Relaxed structures from a DFT study of CH3 adsorbed on Ru(10-15) precovered with 2.4 Me-amd per nm²

They can include metastable forms and reference structures, such as a clean host or a free molecule. Learned potentials proposed many of the starting structures, and made any amorphous part.

A slab (C17H39N8Ru100), relaxed in rev-vdW-DF2 with the first 50 atoms held:
164
Lattice="14.2115 0 0 -6.4626 11.9131 0 0 0 25" pbc="T T F"
Ru 7.378 0.919 6
Ru 6.086 3.301 6
Ru 4.793 5.684 6
Ru 3.501 8.067 6
Ru 2.208 10.449 6
Ru 0.273 0.148 6.134
Ru -1.02 2.53 6.134
Ru -2.312 4.913 6.134
Ru -3.605 7.296 6.134
Ru -4.897 9.678 6.134
Ru 4.793 1.058 6.803
Ru 3.501 3.441 6.803
Ru 2.208 5.824 6.803
Ru 0.916 8.206 6.803
Ru -0.377 10.589 6.803
Ru 11.899 0.287 6.937
Ru 10.607 2.67 6.937
Ru 9.314 5.053 6.937
Ru 8.022 7.435 6.937
Ru 6.729 9.818 6.937
Ru 2.208 1.198 7.607
Ru 0.916 3.581 7.607
Ru -0.377 5.963 7.607
Ru -1.669 8.346 7.607
Ru -2.962 10.729 7.607
Ru 9.314 0.427 7.741
Ru 8.022 2.81 7.741
Ru 6.729 5.192 7.741
Ru 5.437 7.575 7.741
Ru 4.144 9.957 7.741
Ru -0.377 1.338 8.411
Ru -1.669 3.72 8.411
Ru -2.962 6.103 8.411
Ru -4.254 8.485 8.411
Ru -5.547 10.868 8.411
Ru 6.729 0.567 8.544
Ru 5.437 2.949 8.544
Ru 4.144 5.332 8.544
Ru 2.852 7.714 8.544
Ru 1.559 10.097 8.544
Ru 11.25 1.477 9.214
Ru 9.957 3.86 9.214
Ru 8.665 6.242 9.214
Ru 7.372 8.625 9.214
Ru 6.08 11.008 9.214
Ru 4.144 0.706 9.348
Ru 2.852 3.089 9.348
Ru 1.559 5.471 9.348
Ru 0.267 7.854 9.348
Ru -1.026 10.237 9.348
Ru 8.662 1.619 10.023
Ru 7.388 4.018 10.04
Ru 6.098 6.393 10.046
Ru 4.806 8.77 10.031
Ru 3.49 11.144 10.02
Ru 1.566 0.849 10.117
Ru 0.278 3.24 10.123
Ru -1.025 5.606 10.12
Ru -2.312 8.001 10.12
Ru -3.603 10.377 10.126
Ru 6.079 1.755 10.78
Ru 4.777 4.138 10.763
Ru 3.487 6.523 10.784
Ru 2.2 8.911 10.766
Ru 0.906 11.289 10.77
Ru 13.174 0.977 10.937
Ru 11.886 3.339 10.91
Ru 10.59 5.73 10.946
Ru 7.997 10.517 10.937
Ru 9.301 8.133 10.959
Ru 3.477 1.883 11.645
Ru 2.175 4.26 11.648
Ru 0.882 6.651 11.636
Ru -0.392 9.042 11.636
Ru -1.691 11.422 11.642
Ru 10.577 1.106 11.727
Ru 9.313 3.481 11.727
Ru 5.408 10.673 11.715
Ru 7.952 5.865 11.846
Ru 6.651 8.249 11.841
Ru 0.872 2.036 12.327
Ru -0.436 4.398 12.335
Ru -1.674 6.815 12.309
Ru -2.984 9.18 12.341
Ru -4.285 11.546 12.335
Ru 7.954 1.205 12.472
Ru 6.634 3.596 12.467
Ru 5.311 5.964 12.476
Ru 4.017 8.389 12.478
Ru 2.741 10.754 12.489
Ru 12.563 2.182 13.135
Ru 11.316 4.637 13.122
Ru 8.729 9.392 13.107
Ru 7.462 11.806 13.138
Ru 2.867 6.188 13.218
Ru 10.05 6.94 13.166
Ru 5.466 1.45 13.296
Ru 4.112 3.774 13.295
Ru 1.559 8.554 13.298
Ru 0.258 10.902 13.302
N 8.239 6.203 13.933
N 7.131 8.382 13.94
H 8.369 4.152 14.362
H 5.547 9.694 14.357
C 8.105 7.505 14.482
H 10.219 2.439 14.868
C 8.07 5.083 14.874
C 6.153 8.943 14.887
H -2.072 11.567 14.944
C -2.855 5.729 14.959
H -3.212 6.805 15.029
N 12.14 1.651 15.067
N -0.482 10.207 15.106
N 13.912 0.166 15.187
H 7.004 5.006 15.161
H 5.485 8.136 15.244
H 7.595 0.858 15.303
N 5.796 1.928 15.291
N 3.991 3.382 15.299
H 2.071 4.196 15.317
H -1.8 5.798 15.269
N 1.077 8.488 15.278
H -5.041 10.902 15.351
H 2.708 7.245 15.648
H -2.553 9.978 15.553
C -1.756 10.743 15.594
C 10.889 2.107 15.674
H 10.781 5.152 15.703
H 6.628 9.435 15.749
C 12.985 0.911 15.8
H 8.68 5.187 15.785
C 0.018 9.152 15.768
C 6.974 1.434 16.002
C 4.946 2.713 15.965
C 2.865 3.951 16.037
C 8.393 7.658 15.967
C -5.665 11.545 15.991
C 1.739 7.489 16.114
H 10.381 1.288 16.215
H 1.155 6.555 16.187
H 8.56 8.713 16.214
H 9.296 7.109 16.253
H 1.447 0.443 16.375
H 7.587 2.264 16.403
H 11.042 2.958 16.363
H 3.139 4.878 16.574
H 7.555 7.288 16.587
H -1.68 11.127 16.629
H 6.707 0.766 16.841
H 2.445 3.23 16.763
H -1.699 8.378 16.79
H 8.193 10.949 16.853
C -0.668 8.687 17.029
H 1.945 7.866 17.133
C 12.921 0.93 17.309
C 5.095 2.854 17.461
H -0.166 7.835 17.492
H -0.316 1.23 17.723
H 12.168 1.631 17.678
H 6.098 3.24 17.703
H 6.23 11.843 17.713
H -0.74 9.496 17.772
H 4.358 3.539 17.888
H 5.001 1.879 17.965

A slab (C17H39N8Ru100), relaxed in rev-vdW-DF2 with the first 50 atoms held:
164
Lattice="14.2115 0 0 -6.4626 11.9131 0 0 0 25" pbc="T T F"
Ru 7.378 0.919 6
Ru 6.086 3.301 6
Ru 4.793 5.684 6
Ru 3.501 8.067 6
Ru 2.208 10.449 6
Ru 0.273 0.148 6.134
Ru -1.02 2.53 6.134
Ru -2.312 4.913 6.134
Ru -3.605 7.296 6.134
Ru -4.897 9.678 6.134
Ru 4.793 1.058 6.803
Ru 3.501 3.441 6.803
Ru 2.208 5.824 6.803
Ru 0.916 8.206 6.803
Ru -0.377 10.589 6.803
Ru 11.899 0.287 6.937
Ru 10.607 2.67 6.937
Ru 9.314 5.053 6.937
Ru 8.022 7.435 6.937
Ru 6.729 9.818 6.937
Ru 2.208 1.198 7.607
Ru 0.916 3.581 7.607
Ru -0.377 5.963 7.607
Ru -1.669 8.346 7.607
Ru -2.962 10.729 7.607
Ru 9.314 0.427 7.741
Ru 8.022 2.81 7.741
Ru 6.729 5.192 7.741
Ru 5.437 7.575 7.741
Ru 4.144 9.957 7.741
Ru -0.377 1.338 8.411
Ru -1.669 3.72 8.411
Ru -2.962 6.103 8.411
Ru -4.254 8.485 8.411
Ru -5.547 10.868 8.411
Ru 6.729 0.567 8.544
Ru 5.437 2.949 8.544
Ru 4.144 5.332 8.544
Ru 2.852 7.714 8.544
Ru 1.559 10.097 8.544
Ru 11.25 1.477 9.214
Ru 9.957 3.86 9.214
Ru 8.665 6.242 9.214
Ru 7.372 8.625 9.214
Ru 6.08 11.008 9.214
Ru 4.144 0.706 9.348
Ru 2.852 3.089 9.348
Ru 1.559 5.471 9.348
Ru 0.267 7.854 9.348
Ru -1.026 10.237 9.348
Ru 8.666 1.621 10.022
Ru 7.372 3.999 10.02
Ru 6.088 6.386 10.021
Ru 4.791 8.771 10.011
Ru 3.5 11.148 10.017
Ru 1.57 0.851 10.12
Ru 0.28 3.235 10.128
Ru -1.024 5.622 10.131
Ru -2.311 7.99 10.137
Ru -3.598 10.374 10.132
Ru 6.073 1.752 10.768
Ru 4.789 4.14 10.785
Ru 3.497 6.523 10.774
Ru 2.198 8.909 10.78
Ru 0.913 11.291 10.767
Ru 13.176 0.986 10.934
Ru 11.877 3.36 10.941
Ru 10.593 5.734 10.926
Ru 9.29 8.151 10.923
Ru 8.005 10.516 10.946
Ru 0.894 6.648 11.647
Ru -0.392 9.036 11.638
Ru -1.692 11.412 11.648
Ru 10.58 1.103 11.709
Ru 3.482 1.888 11.656
Ru 9.279 3.491 11.735
Ru 2.188 4.266 11.66
Ru 8 5.881 11.73
Ru 6.704 8.274 11.714
Ru 5.417 10.649 11.727
Ru 0.864 2.021 12.341
Ru -0.402 4.394 12.329
Ru -3.022 9.172 12.345
Ru -4.295 11.531 12.34
Ru -1.728 6.775 12.449
Ru 7.934 1.238 12.48
Ru 6.678 3.59 12.467
Ru 5.399 6.02 12.457
Ru 4.095 8.397 12.459
Ru 2.785 10.78 12.473
Ru 12.578 2.225 13.099
Ru 9.94 6.896 13.082
Ru 8.664 9.353 13.148
Ru 7.473 11.754 13.148
Ru 11.256 4.494 13.202
Ru 1.631 8.583 13.214
Ru 5.426 1.375 13.286
Ru 4.19 3.849 13.292
Ru 2.89 6.185 13.278
Ru 0.305 10.954 13.3
N -1.528 6.905 14.572
H -0.03 8.344 14.582
H 11.543 1.829 14.739
H 7.584 7.118 14.702
C 11.217 2.93 14.767
N 10.604 5.926 14.844
H 3.028 1.806 14.932
H 10.126 2.807 14.869
N 7.671 9.193 14.951
N 4.788 0.688 15.124
H 8.696 5.143 15.133
H 0.508 6.679 15.066
H 6.334 3.06 15.186
C -0.307 7.42 15.15
N 7.396 11.484 15.179
N 4.687 4.36 15.259
N 3.33 6.259 15.307
H 6.088 7.824 15.326
N 0.145 11.175 15.334
C -2.422 6.367 15.382
C 7.193 7.881 15.384
H 2.474 8.165 15.375
H -0.053 1.607 15.528
C 3.47 1.081 15.626
H 2.788 0.211 15.672
H 11.666 3.344 15.685
C 9.561 5.429 15.748
C 7.294 10.251 15.687
H 2.101 10.546 15.666
C 5.792 3.664 15.928
C 4.153 5.394 15.922
C -0.948 11.753 15.861
C 13.818 0.721 16.083
C 2.916 7.431 16.072
H -0.416 7.737 16.2
C 1.171 10.659 16.238
H 9.879 4.535 16.309
H 6.512 4.371 16.376
H 7.513 7.639 16.415
H 12.8 0.933 16.456
H 9.248 6.207 16.463
H 3.524 1.547 16.627
H 3.765 7.945 16.558
H 5.44 2.973 16.716
H 0.911 9.671 16.661
H 2.159 7.194 16.843
H 0.279 0.578 16.949
C -2.158 6.214 16.859
H -1.134 5.857 17.035
H 5.779 9.446 16.973
C 6.713 10.024 17.062
H 1.364 11.356 17.073
H -2.851 5.506 17.322
H -2.421 11.049 17.251
C -1.387 11.425 17.268
C 4.493 5.602 17.383
H -2.269 7.18 17.381
H 5.362 6.274 17.497
H 6.477 10.963 17.57
H 7.395 9.441 17.701
H -0.753 10.662 17.728
H 5.082 0.405 17.914
H 4.742 4.655 17.873
H 3.655 6.054 17.924

A slab (C17H39N8Ru100), relaxed in rev-vdW-DF2 with the first 50 atoms held:
164
Lattice="14.2115 0 0 -6.4626 11.9131 0 0 0 25" pbc="T T F"
Ru 7.378 0.919 6
Ru 6.086 3.301 6
Ru 4.793 5.684 6
Ru 3.501 8.067 6
Ru 2.208 10.449 6
Ru 0.273 0.148 6.134
Ru -1.02 2.53 6.134
Ru -2.312 4.913 6.134
Ru -3.605 7.296 6.134
Ru -4.897 9.678 6.134
Ru 4.793 1.058 6.803
Ru 3.501 3.441 6.803
Ru 2.208 5.824 6.803
Ru 0.916 8.206 6.803
Ru -0.377 10.589 6.803
Ru 11.899 0.287 6.937
Ru 10.607 2.67 6.937
Ru 9.314 5.053 6.937
Ru 8.022 7.435 6.937
Ru 6.729 9.818 6.937
Ru 2.208 1.198 7.607
Ru 0.916 3.581 7.607
Ru -0.377 5.963 7.607
Ru -1.669 8.346 7.607
Ru -2.962 10.729 7.607
Ru 9.314 0.427 7.741
Ru 8.022 2.81 7.741
Ru 6.729 5.192 7.741
Ru 5.437 7.575 7.741
Ru 4.144 9.957 7.741
Ru -0.377 1.338 8.411
Ru -1.669 3.72 8.411
Ru -2.962 6.103 8.411
Ru -4.254 8.485 8.411
Ru -5.547 10.868 8.411
Ru 6.729 0.567 8.544
Ru 5.437 2.949 8.544
Ru 4.144 5.332 8.544
Ru 2.852 7.714 8.544
Ru 1.559 10.097 8.544
Ru 11.25 1.477 9.214
Ru 9.957 3.86 9.214
Ru 8.665 6.242 9.214
Ru 7.372 8.625 9.214
Ru 6.08 11.008 9.214
Ru 4.144 0.706 9.348
Ru 2.852 3.089 9.348
Ru 1.559 5.471 9.348
Ru 0.267 7.854 9.348
Ru -1.026 10.237 9.348
Ru 8.67 1.625 10.02
Ru 7.379 4 10.013
Ru 6.077 6.385 10.017
Ru 4.786 8.768 10.019
Ru 3.504 11.153 10.021
Ru 1.578 0.844 10.125
Ru 0.286 3.231 10.119
Ru -1.016 5.623 10.127
Ru -2.303 7.995 10.125
Ru -3.599 10.381 10.125
Ru 6.079 1.76 10.784
Ru 4.795 4.147 10.764
Ru 3.487 6.522 10.767
Ru 2.202 8.912 10.777
Ru 0.911 11.293 10.76
Ru 8.017 10.502 10.925
Ru 13.161 1 10.963
Ru 11.882 3.363 10.954
Ru 10.585 5.758 10.954
Ru 9.3 8.124 10.954
Ru 3.479 1.894 11.649
Ru 2.202 4.28 11.639
Ru 0.904 6.657 11.649
Ru 10.558 1.121 11.731
Ru 9.297 3.51 11.717
Ru 7.992 5.882 11.699
Ru 6.692 8.261 11.725
Ru -0.391 9.031 11.651
Ru 5.41 10.64 11.732
Ru -1.69 11.41 11.653
Ru -0.396 4.454 12.308
Ru -1.721 6.785 12.348
Ru -2.996 9.154 12.346
Ru -4.296 11.537 12.34
Ru 0.881 2.006 12.364
Ru 7.953 1.228 12.48
Ru 6.662 3.621 12.47
Ru 5.338 6.008 12.477
Ru 4.086 8.366 12.465
Ru 2.794 10.794 12.464
Ru 8.759 9.36 13.112
Ru 7.395 11.675 13.073
Ru 5.482 1.436 13.212
Ru 12.627 2.228 13.177
Ru 11.383 4.59 13.153
Ru 9.927 6.967 13.156
Ru 4.185 3.8 13.293
Ru 2.855 6.135 13.301
Ru 1.606 8.616 13.287
Ru 0.264 10.94 13.281
H 1.239 2.428 14.3
C 0.122 2.455 14.547
H 9.033 4.591 14.701
H 4.873 11.879 14.666
N 8.674 6.657 14.806
N 11.505 2.028 14.943
H 7.328 5.006 14.928
N 8.034 8.887 14.946
H -0.026 3.456 14.984
H 0.497 6.5 14.956
H 3.954 8.365 15.119
N 11.464 4.324 15.182
C 8.362 5.284 15.215
N 2.345 5.548 15.203
H -0.006 1.685 15.327
N 4.004 3.924 15.336
N 2.024 9.158 15.254
N 0.206 10.595 15.298
H 7.678 10.923 15.273
C 11.138 0.712 15.448
C 7.909 7.615 15.352
H 6.203 9.904 15.37
H -1.604 11.631 15.381
H 5.612 2.609 15.549
H -2.145 6.295 15.509
C 7.279 9.94 15.612
H 10.057 0.653 15.684
C 11.283 3.093 15.706
C 1.086 6.046 15.765
C 3.041 4.653 15.921
H 6.103 6.592 15.855
C 3.276 8.756 15.895
C 1.176 9.931 15.945
C -2.595 5.47 16.078
C -0.853 11.232 16.077
C 4.835 3.068 16.181
H 0.488 5.226 16.199
H 8.474 5.142 16.307
H 11.713 0.439 16.356
C 6.85 7.232 16.359
H 3.775 9.608 16.39
H 10.653 5.841 16.469
H 1.239 6.818 16.541
H 3.138 7.945 16.634
H 5.989 0.152 16.697
H 4.253 2.259 16.656
H 7.416 9.928 16.71
H -1.368 10.508 16.735
H 6.325 8.101 16.764
H -1.934 5.233 16.931
H 5.353 3.642 16.974
H 9.839 2.353 17.107
C 10.786 2.916 17.12
H 7.267 6.653 17.196
C 2.718 4.434 17.38
C 1.302 10.088 17.441
H 2.106 3.523 17.505
H 10.603 3.874 17.615
H 11.497 2.335 17.729
H 1.591 11.121 17.7
H 2.161 5.275 17.806
H 2.04 9.406 17.872
H 0.335 9.897 17.928
H 3.631 4.294 17.972

A slab (C17H39N8Ru100), relaxed in rev-vdW-DF2 with the first 50 atoms held:
164
Lattice="14.2115 0 0 -6.4626 11.9131 0 0 0 25" pbc="T T F"
Ru 7.378 0.919 6
Ru 6.086 3.301 6
Ru 4.793 5.684 6
Ru 3.501 8.067 6
Ru 2.208 10.449 6
Ru 0.273 0.148 6.134
Ru -1.02 2.53 6.134
Ru -2.312 4.913 6.134
Ru -3.605 7.296 6.134
Ru -4.897 9.678 6.134
Ru 4.793 1.058 6.803
Ru 3.501 3.441 6.803
Ru 2.208 5.824 6.803
Ru 0.916 8.206 6.803
Ru -0.377 10.589 6.803
Ru 11.899 0.287 6.937
Ru 10.607 2.67 6.937
Ru 9.314 5.053 6.937
Ru 8.022 7.435 6.937
Ru 6.729 9.818 6.937
Ru 2.208 1.198 7.607
Ru 0.916 3.581 7.607
Ru -0.377 5.963 7.607
Ru -1.669 8.346 7.607
Ru -2.962 10.729 7.607
Ru 9.314 0.427 7.741
Ru 8.022 2.81 7.741
Ru 6.729 5.192 7.741
Ru 5.437 7.575 7.741
Ru 4.144 9.957 7.741
Ru -0.377 1.338 8.411
Ru -1.669 3.72 8.411
Ru -2.962 6.103 8.411
Ru -4.254 8.485 8.411
Ru -5.547 10.868 8.411
Ru 6.729 0.567 8.544
Ru 5.437 2.949 8.544
Ru 4.144 5.332 8.544
Ru 2.852 7.714 8.544
Ru 1.559 10.097 8.544
Ru 11.25 1.477 9.214
Ru 9.957 3.86 9.214
Ru 8.665 6.242 9.214
Ru 7.372 8.625 9.214
Ru 6.08 11.008 9.214
Ru 4.144 0.706 9.348
Ru 2.852 3.089 9.348
Ru 1.559 5.471 9.348
Ru 0.267 7.854 9.348
Ru -1.026 10.237 9.348
Ru 8.669 1.617 10.024
Ru 7.383 4.002 10.023
Ru 6.076 6.384 10.012
Ru 4.791 8.766 10.02
Ru 3.499 11.154 10.029
Ru 1.574 0.851 10.123
Ru 0.279 3.233 10.12
Ru -1.02 5.611 10.114
Ru -2.303 7.997 10.12
Ru -3.597 10.38 10.117
Ru 6.083 1.761 10.784
Ru 4.795 4.144 10.761
Ru 3.492 6.507 10.777
Ru 2.205 8.909 10.771
Ru 0.895 11.295 10.764
Ru 11.892 3.364 10.937
Ru 10.587 5.763 10.947
Ru 9.299 8.139 10.945
Ru 13.171 0.979 10.953
Ru 8.005 10.508 10.952
Ru 0.887 6.648 11.636
Ru -0.397 9.044 11.64
Ru 10.576 1.15 11.736
Ru 3.488 1.885 11.652
Ru 9.307 3.506 11.723
Ru 2.194 4.269 11.651
Ru 7.993 5.888 11.707
Ru 6.726 8.252 11.712
Ru -1.678 11.419 11.652
Ru 5.396 10.633 11.766
Ru 0.887 2.028 12.336
Ru -0.399 4.396 12.326
Ru -1.695 6.801 12.326
Ru -3.006 9.146 12.338
Ru -4.28 11.554 12.338
Ru 7.965 1.215 12.466
Ru 6.669 3.64 12.465
Ru 5.37 5.993 12.473
Ru 4.066 8.396 12.504
Ru 2.777 10.753 12.505
Ru 12.584 2.238 13.149
Ru 11.366 4.603 13.139
Ru 9.938 6.971 13.138
Ru 8.775 9.364 13.141
Ru 7.475 11.766 13.102
Ru 2.892 6.189 13.211
Ru 5.488 1.468 13.295
Ru 4.149 3.794 13.285
Ru 1.526 8.529 13.282
Ru 0.259 10.908 13.298
C 4.519 10.12 13.885
H 5.519 10.644 13.959
H 4.649 9.158 14.453
H 3.79 10.752 14.458
H 9.185 4.596 14.738
N 8.855 6.666 14.878
H -2.151 11.287 14.885
H -1.951 6.67 15.117
N 8.279 8.91 15.065
H 12.414 0.271 15.239
H 7.665 0.864 15.242
N 12.18 2.338 15.168
N -2.386 4.625 15.156
H 7.519 5.027 15.154
N -0.337 10.278 15.164
N 5.902 1.995 15.266
N 4.131 3.49 15.309
C 8.58 5.298 15.324
N 1.343 8.678 15.319
H 2.242 4.369 15.411
C 8.199 7.648 15.514
H 8.154 10.951 15.485
H 2.984 7.414 15.567
C -1.62 10.76 15.689
C 11.989 3.484 15.835
C 12.191 1.095 15.93
C 7.118 1.524 15.93
C 5.115 2.839 15.946
C -2.183 5.891 15.861
C 0.35 9.382 15.887
C 7.807 9.997 15.919
H -2.262 9.922 16.013
H 6.705 10.036 15.99
C 3.081 4.146 16.086
H 7.788 2.362 16.198
C 2.179 7.847 16.181
H 11.207 0.881 16.389
H 8.822 5.157 16.395
H -3.087 6.225 16.401
H 6.548 6.59 16.366
H 3.422 5.097 16.534
H -1.494 11.47 16.527
H -1.337 5.832 16.57
H 1.613 7.013 16.635
H 12.962 1.09 16.721
C 7.322 7.304 16.694
H 6.898 0.946 16.847
H 2.696 3.491 16.888
H 8.228 9.931 16.939
H 2.653 8.431 16.994
H 6.817 8.182 17.105
C 11.968 3.475 17.346
C 0.003 9.126 17.334
C 5.379 3.076 17.414
H 7.89 6.818 17.502
H -0.423 8.115 17.455
H 6.406 3.451 17.552
H 11.335 2.656 17.714
H -0.719 9.849 17.721
H -1.233 3.312 17.758
H 4.691 3.809 17.845
H 11.579 4.414 17.751
H 5.3 2.143 17.993
H 0.904 9.17 17.963
